{"formula": "ZnGe2Br6", "sg": "C2/c, #15", "xc": "r2SCAN+rVV10", "Zn 3d orbital occupancy per atom": 10, "occupied Zn 3d band centre relative to the VBM [eV]": -6.43, "Ge 4s orbital occupancy per atom": 1.9, "occupied Ge 4s band centre relative to the VBM [eV]": -6.24, "Ge 4p orbital occupancy per atom": 1.7, "Br 4p orbital occupancy per atom": 5.4}
{"formula": "Rb2TlPaI8", "sg": "P-1", "xc": "r2SCAN+rVV10", "Rb 4p orbital occupancy per atom": 6.0, "occupied Rb 4p band centre relative to the VBM [eV]": -10.12, "Tl 6s orbital occupancy per atom": 2.0, "occupied Tl 6s band centre relative to the VBM [eV]": -4.33, "Tl 6p orbital occupancy per atom": 0.9, "Pa 6d orbital occupancy per atom": 2.8}
{"formula": "C16H12Cl2OS", "sg": "P21, #4", "xc": "r2SCAN+rVV10", "S 3p orbital occupancy per atom": 3.8, "occupied S 3p band centre relative to the VBM [eV]": -3.24, "Cl 3p orbital occupancy per atom": 5.0, "occupied Cl 3p band centre relative to the VBM [eV]": -4.44}
{"formula": "ScMg3S4", "sg": "I4/mmm, #139", "xc": "r2SCAN meta-GGA", "Sc 3d orbital occupancy per atom": 2.0, "S 3p orbital occupancy per atom": 5.3, "DOS-weighted average of E − E_F over occupied S 3p states [eV]": -5.59}
{"formula": "AuCoLa4", "sg": "C2/c, #15", "xc": "r2SCAN meta-GGA", "La 5d orbital occupancy per atom": 2.3, "DOS-weighted average of E − E_F over occupied La 5d states [eV]": -1.45, "La 4f orbital occupancy per atom": 0.2, "DOS-weighted average of E − E_F over occupied La 4f states [eV]": -1.46, "Co 3d orbital occupancy per atom": 7.9, "DOS-weighted average of E − E_F over occupied Co 3d states [eV]": -1.88}
{"formula": "Nb4C2SbP", "sg": "P-6m2, #187", "xc": "r2SCAN meta-GGA", "Sb 5p orbital occupancy per atom": 3.4, "DOS-weighted average of E − E_F over occupied Sb 5p states [eV]": -3.97, "P 3p orbital occupancy per atom": 3.6, "DOS-weighted average of E − E_F over occupied P 3p states [eV]": -4.18}
{"formula": "VCeNa2F8", "sg": "P2/m, #10", "xc": "r2SCAN+U", "F 2p orbital occupancy per atom": 5.6, "occupied F 2p band centre relative to the VBM [eV]": -5.34}
{"formula": "MnLiTeO6", "sg": "P312, #149", "xc": "r2SCAN meta-GGA", "Mn 3d orbital occupancy per atom": 4.8, "DOS-weighted average of E − E_F over occupied Mn 3d states [eV]": -3.36, "Te 5s orbital occupancy per atom": 0.7, "DOS-weighted average of E − E_F over occupied Te 5s states [eV]": -9.30, "Te 5p orbital occupancy per atom": 1.2, "DOS-weighted average of E − E_F over occupied Te 5p states [eV]": -5.42}
{"formula": "Rh2Sr2P", "sg": "C2/c, #15", "xc": "r2SCAN meta-GGA", "Rh 4d orbital occupancy per atom": 8.7, "DOS-weighted average of E − E_F over occupied Rh 4d states [eV]": -2.34, "P 3p orbital occupancy per atom": 3.8, "DOS-weighted average of E − E_F over occupied P 3p states [eV]": -4.33}
{"formula": "Sn3MgSr", "sg": "I-4m2, #119", "xc": "r2SCAN meta-GGA", "Sn 5s orbital occupancy per atom": 1.6, "DOS-weighted average of E − E_F over occupied Sn 5s states [eV]": -7.36, "Sn 5p orbital occupancy per atom": 3.2, "DOS-weighted average of E − E_F over occupied Sn 5p states [eV]": -2.89}
{"formula": "MgNiTe2O6", "sg": "C2/c, #15", "xc": "r2SCAN+U", "Ni 3d orbital occupancy per atom": 8.2, "occupied Ni 3d band centre relative to the VBM [eV]": -3.04, "Te 5s orbital occupancy per atom": 1.4, "occupied Te 5s band centre relative to the VBM [eV]": -8.53, "Te 5p orbital occupancy per atom": 1.9, "occupied Te 5p band centre relative to the VBM [eV]": -4.61}
{"formula": "Cr3B7O13I", "sg": "F-43c", "xc": "r2SCAN+U", "Cr 3d orbital occupancy per atom": 4.4, "occupied Cr 3d band centre relative to the VBM [eV]": -2.01, "B 2p orbital occupancy per atom": 1.1, "occupied B 2p band centre relative to the VBM [eV]": -8.50, "O 2p orbital occupancy per atom": 4.9, "occupied O 2p band centre relative to the VBM [eV]": -6.36}
{"formula": "Y3PbC", "sg": "Pm-3m", "xc": "r2SCAN meta-GGA", "Y 4d orbital occupancy per atom": 2.0, "Pb 6s orbital occupancy per atom": 1.5, "DOS-weighted average of E − E_F over occupied Pb 6s states [eV]": -9.23, "Pb 6p orbital occupancy per atom": 3.2, "DOS-weighted average of E − E_F over occupied Pb 6p states [eV]": -2.55, "C 2p orbital occupancy per atom": 3.4}
{"formula": "Rb2Po", "sg": "Fm-3m, #225", "xc": "r2SCAN+rVV10", "Rb 4p orbital occupancy per atom": 6.0, "occupied Rb 4p band centre relative to the VBM [eV]": -11.03, "Po 6p orbital occupancy per atom": 5.3, "occupied Po 6p band centre relative to the VBM [eV]": -0.23}
{"formula": "UTlO3Cl", "sg": "P21/m, #11", "xc": "r2SCAN+rVV10", "Tl 6s orbital occupancy per atom": 1.9, "occupied Tl 6s band centre relative to the VBM [eV]": -2.69, "Tl 6p orbital occupancy per atom": 0.5, "occupied Tl 6p band centre relative to the VBM [eV]": -2.98, "U 6d orbital occupancy per atom": 1.7, "occupied U 6d band centre relative to the VBM [eV]": -3.68}
{"formula": "X2-Er2SiO5", "sg": "C2/c, #15", "xc": "r2SCAN meta-GGA", "Er 5d orbital occupancy per atom": 1.2, "occupied Er 5d band centre relative to the VBM [eV]": -2.47, "Si 3p orbital occupancy per atom": 0.9, "occupied Si 3p band centre relative to the VBM [eV]": -3.88, "O 2p orbital occupancy per atom": 5.0, "occupied O 2p band centre relative to the VBM [eV]": -2.05}
{"formula": "NbFe6Ge6", "sg": "P6/mmm", "xc": "r2SCAN meta-GGA", "Ge 4p orbital occupancy per atom": 2.9, "DOS-weighted average of E − E_F over occupied Ge 4p states [eV]": -4.49}
{"formula": "TaBi6O12", "sg": "R-3, #148", "xc": "r2SCAN meta-GGA", "O 2p orbital occupancy per atom": 5.0, "DOS-weighted average of E − E_F over occupied O 2p states [eV]": -2.44}
{"formula": "Sc2Rh3Si5", "sg": "Ibam", "xc": "r2SCAN meta-GGA", "Sc 3d orbital occupancy per atom": 1.9, "DOS-weighted average of E − E_F over occupied Sc 3d states [eV]": -2.23, "Rh 4d orbital occupancy per atom": 8.4, "DOS-weighted average of E − E_F over occupied Rh 4d states [eV]": -3.73, "Si 3p orbital occupancy per atom": 2.8, "DOS-weighted average of E − E_F over occupied Si 3p states [eV]": -4.25}
{"formula": "Ni2ZnGa", "sg": "P4/mmm", "xc": "r2SCAN meta-GGA", "Ga 4p orbital occupancy per atom": 2.6, "DOS-weighted average of E − E_F over occupied Ga 4p states [eV]": -4.67}
{"formula": "Zr2Se2S", "sg": "Immm, #71", "xc": "r2SCAN meta-GGA", "Zr 4d orbital occupancy per atom": 2.9, "Se 4p orbital occupancy per atom": 4.5, "DOS-weighted average of E − E_F over occupied Se 4p states [eV]": -4.17, "S 3p orbital occupancy per atom": 4.6, "DOS-weighted average of E − E_F over occupied S 3p states [eV]": -4.88}
{"formula": "Mg2Ga2Te2S3", "sg": "P-3m1", "xc": "r2SCAN+rVV10", "Ga 4s orbital occupancy per atom": 1.1, "occupied Ga 4s band centre relative to the VBM [eV]": -7.35, "Ga 4p orbital occupancy per atom": 1.9, "Te 5s orbital occupancy per atom": 1.7, "occupied Te 5s band centre relative to the VBM [eV]": -10.83, "Te 5p orbital occupancy per atom": 4.2}
{"formula": "AlCo2B2", "sg": "P4/mbm, #127", "xc": "r2SCAN meta-GGA", "Co 3d orbital occupancy per atom": 7.9, "DOS-weighted average of E − E_F over occupied Co 3d states [eV]": -2.79, "Al 3p orbital occupancy per atom": 2.1, "DOS-weighted average of E − E_F over occupied Al 3p states [eV]": -6.17, "B 2p orbital occupancy per atom": 2.7, "DOS-weighted average of E − E_F over occupied B 2p states [eV]": -5.78}
{"formula": "Ga3Mn2Nb3", "sg": "Immm, #71", "xc": "r2SCAN meta-GGA", "Ga 4p orbital occupancy per atom": 2.3, "DOS-weighted average of E − E_F over occupied Ga 4p states [eV]": -3.39}